Simulation summary

| Crystal | Space group | Functional | Remark | Result |
|---|---|---|---|---|
| SrMnAs2 | P21/m | r²SCAN | - | highest magnetic moment on any atom 3.91 μ_B; magnetic polarization J 0.00 T; absolute DOS spin polarization at E<sub>F</sub> 0.0 %; energy of the lowest non-ferromagnetic order relative to the ferromagnetic state -477 meV per magnetic atom |
| cubic NaGdAg<sub>6</sub>O<sub>8</sub> | Pm-3, no. 200 | r²SCAN | the magnetic order is undecided | highest magnetic moment on any atom 6.90 μ_B; magnetic polarization J 0.38 T; absolute DOS spin polarization at E<sub>F</sub> 1 %; energy of the lowest non-ferromagnetic order relative to the ferromagnetic state 0.0 meV per magnetic atom |
| CoB2O3F2 | Cm | r2SCAN+U+rVV10 | - | highest magnetic moment on any atom 2.58 μ_B; magnetic polarization J 0.00 T; energy of the lowest non-ferromagnetic order relative to the ferromagnetic state -1 meV per magnetic atom |
| ScVBO4 | Pnma | HSE | - | highest magnetic moment on any atom 2.14 μ_B; magnetic polarization J 0.00 T; energy of the lowest non-ferromagnetic order relative to the ferromagnetic state -138 meV per magnetic atom |
| orthorhombic Na<sub>3</sub>MnO<sub>4</sub> | Pmn2<sub>1</sub>, no. 31 | GGA-PBE | - | highest magnetic moment on any atom 1.39 μ_B; magnetic polarization J 0.00 T; energy of the lowest non-ferromagnetic order relative to the ferromagnetic state 0.0 meV per magnetic atom |
| rhombohedral Cs<sub>2</sub>Co<sub>2</sub>O<sub>5</sub> | R-3m, no. 166 | r2SCAN+U | - | highest magnetic moment on any atom 2.74 μ_B; magnetic polarization J 0.00 T; energy of the lowest non-ferromagnetic order relative to the ferromagnetic state -438.7 meV per magnetic atom |
| rhombohedral VWN<sub>2</sub> | R3m, no. 160 | r²SCAN | - | highest magnetic moment on any atom 1.73 μ_B; magnetic polarization J 0.00 T; absolute DOS spin polarization at E<sub>F</sub> 0.0 %; energy of the lowest non-ferromagnetic order relative to the ferromagnetic state -353.9 meV per magnetic atom |
| Mn5O4F2 | C2 | r2SCAN+U | - | highest magnetic moment on any atom 4.07 μ_B; magnetic polarization J 0.00 T; energy of the lowest non-ferromagnetic order relative to the ferromagnetic state -117 meV per magnetic atom |
| monoclinic Ag<sub>3</sub>Mn<sub>4</sub>O<sub>8</sub> | P2/m, no. 10 | r2SCAN+U | - | highest magnetic moment on any atom 3.35 μ_B; magnetic polarization J 0.00 T; energy of the lowest non-ferromagnetic order relative to the ferromagnetic state -14 meV per magnetic atom |
| trigonal LiCrVF<sub>6</sub> | P312, no. 149 | r2SCAN+U | - | highest magnetic moment on any atom 2.39 μ_B; magnetic polarization J 0.00 T; energy of the lowest non-ferromagnetic order relative to the ferromagnetic state -30 meV per magnetic atom |
| BaNiF5 | P4/mmm | r2SCAN+U | - | highest magnetic moment on any atom 0.89 μ_B; magnetic polarization J 0.00 T; energy of the lowest non-ferromagnetic order relative to the ferromagnetic state -84 meV per magnetic atom |
| tetragonal FeNiB<sub>2</sub> | I4<sub>1</sub>md, no. 109 | r²SCAN | - | highest magnetic moment on any atom 2.03 μ_B; magnetic polarization J 0.00 T; absolute DOS spin polarization at E<sub>F</sub> 0.0 %; energy of the lowest non-ferromagnetic order relative to the ferromagnetic state -59 meV per magnetic atom |
| orthorhombic Sr<sub>4</sub>Fe<sub>2</sub>Ti<sub>2</sub>O<sub>11</sub> | Cmmm, no. 65 | r2SCAN+U | - | highest magnetic moment on any atom 3.76 μ_B; magnetic polarization J 0.00 T; energy of the lowest non-ferromagnetic order relative to the ferromagnetic state -125 meV per magnetic atom |
| rhombohedral potassium hexafluororuthenate(V) | R-3, no. 148 | r²SCAN | - | highest magnetic moment on any atom 1.62 μ_B; magnetic polarization J 0.00 T; energy of the lowest non-ferromagnetic order relative to the ferromagnetic state -2 meV per magnetic atom |
| CdMnOF2 | Cmcm | r2SCAN+U | - | highest magnetic moment on any atom 4.06 μ_B; magnetic polarization J 0.00 T; energy of the lowest non-ferromagnetic order relative to the ferromagnetic state -39 meV per magnetic atom |
| CsTiBr3 | P63/mmc | GGA-PBE | - | highest magnetic moment on any atom 1.31 μ_B; magnetic polarization J 0.00 T; energy of the lowest non-ferromagnetic order relative to the ferromagnetic state -35 meV per magnetic atom |
| trigonal FeAlIrO<sub>6</sub> | P312, no. 149 | r2SCAN+U | - | highest magnetic moment on any atom 3.99 μ_B; magnetic polarization J 0.26 T; absolute DOS spin polarization at E<sub>F</sub> 9 %; energy of the lowest non-ferromagnetic order relative to the ferromagnetic state 16 meV per magnetic atom |
| CsTcCl6 | R-3 | r2SCAN+rVV10 | - | highest magnetic moment on any atom 1.51 μ_B; magnetic polarization J 0.11 T; absolute DOS spin polarization at E<sub>F</sub> 100 %; energy of the lowest non-ferromagnetic order relative to the ferromagnetic state 33.1 meV per magnetic atom |
| Na5Ir3O12 | P-6 | r²SCAN | the magnetic order is undecided | highest magnetic moment on any atom 0.23 μ_B; magnetic polarization J 0.09 T; absolute DOS spin polarization at E<sub>F</sub> 100 %; energy of the lowest non-ferromagnetic order relative to the ferromagnetic state 1 meV per magnetic atom |
| tetragonal Rb<sub>2</sub>MoBr<sub>4</sub> | P4/mmm, no. 123 | r2SCAN+U | - | highest magnetic moment on any atom 2.90 μ_B; magnetic polarization J 0.00 T; energy of the lowest non-ferromagnetic order relative to the ferromagnetic state -34 meV per magnetic atom |
| trigonal NaVTe<sub>2</sub> | P-3m1, no. 164 | GGA-PBE | - | highest magnetic moment on any atom 2.07 μ_B; magnetic polarization J 0.22 T; absolute DOS spin polarization at E<sub>F</sub> 98 %; energy of the lowest non-ferromagnetic order relative to the ferromagnetic state 12 meV per magnetic atom |
| trigonal NiOs<sub>2</sub>O<sub>6</sub> | P-31c, no. 163 | r²SCAN | - | highest magnetic moment on any atom 1.58 μ_B; magnetic polarization J 0.25 T |
| monoclinic MoOCl | P2<sub>1</sub>/m, no. 11 | r2SCAN+rVV10 | - | highest magnetic moment on any atom 1.40 μ_B; magnetic polarization J 0.00 T; energy of the lowest non-ferromagnetic order relative to the ferromagnetic state -184 meV per magnetic atom |
| triclinic Cu<sub>2</sub>B<sub>2</sub>O<sub>5</sub> | P-1, no. 2 | r²SCAN | - | highest magnetic moment on any atom 0.70 μ_B; magnetic polarization J 0.00 T; energy of the lowest non-ferromagnetic order relative to the ferromagnetic state -20 meV per magnetic atom |
| rhombohedral SrFeScO<sub>4</sub> | R3m, no. 160 | r2SCAN+U | - | highest magnetic moment on any atom 3.68 μ_B; magnetic polarization J 0.00 T; energy of the lowest non-ferromagnetic order relative to the ferromagnetic state -84 meV per magnetic atom |
| tetragonal Cs<sub>2</sub>MnAuCl<sub>6</sub> | I4/mmm, no. 139 | GGA-PBE | - | highest magnetic moment on any atom 3.50 μ_B; magnetic polarization J 0.15 T; energy of the lowest non-ferromagnetic order relative to the ferromagnetic state 2.6 meV per magnetic atom |
| rhombohedral ZnCoSe<sub>2</sub> | R3m, no. 160 | r2SCAN+rVV10 | - | highest magnetic moment on any atom 2.31 μ_B; magnetic polarization J 0.00 T; energy of the lowest non-ferromagnetic order relative to the ferromagnetic state -122 meV per magnetic atom |
| WBI2Cl4 | Pmma | r2SCAN+U+rVV10 | - | highest magnetic moment on any atom 1.86 μ_B; magnetic polarization J 0.00 T; energy of the lowest non-ferromagnetic order relative to the ferromagnetic state -176 meV per magnetic atom |
| triclinic NiMn<sub>2</sub>SbO<sub>6</sub> | P1, no. 1 | r2SCAN+U | - | highest magnetic moment on any atom 4.08 μ_B; magnetic polarization J 0.75 T; energy of the lowest non-ferromagnetic order relative to the ferromagnetic state -21 meV per magnetic atom |
| LiOsWO6 | Pbcn | r2SCAN+rVV10 | - | highest magnetic moment on any atom 1.31 μ_B; magnetic polarization J 0.37 T |
| betaII-lithium cobalt silicate | - | r²SCAN | - | highest magnetic moment on any atom 2.45 μ_B; magnetic polarization J 0.00 T; energy of the lowest non-ferromagnetic order relative to the ferromagnetic state -9 meV per magnetic atom |
| orthorhombic NbMoFeB<sub>2</sub> | Cmmm, no. 65 | r²SCAN | - | highest magnetic moment on any atom 2.28 μ_B; magnetic polarization J 0.00 T; absolute DOS spin polarization at E<sub>F</sub> 0.0 %; energy of the lowest non-ferromagnetic order relative to the ferromagnetic state -34 meV per magnetic atom |